DFT results

| Formula | Case | Theory | Remark | Result |
|---|---|---|---|---|
| an isolated pair of neutral Sc and In atoms | lowest electronic state found, relative to the separate atoms | scalar-relativistic Hartree-Fock | not checked against measurements | interaction energy at a separation of 1.3 Å 50.88 eV; interaction energy at a separation of 1.4 Å 35.65 eV; interaction energy at a separation of 1.5 Å 25.21 eV; interaction energy at a separation of 1.6 Å 18.00 eV; interaction energy at a separation of 1.8 Å 9.402 eV; interaction energy at a separation of 2 Å 4.727 eV |
| an isolated pair of neutral Si and Zr atoms | lowest electronic state found, relative to the separate atoms | scalar-relativistic MP2 | not checked against measurements | interaction energy at a separation of 0.6 Å 621.7 eV; interaction energy at a separation of 0.7 Å 380.1 eV; interaction energy at a separation of 0.8 Å 248.6 eV; interaction energy at a separation of 0.9 Å 166.7 eV; interaction energy at a separation of 1 Å 109.7 eV; interaction energy at a separation of 1.1 Å 71.11 eV |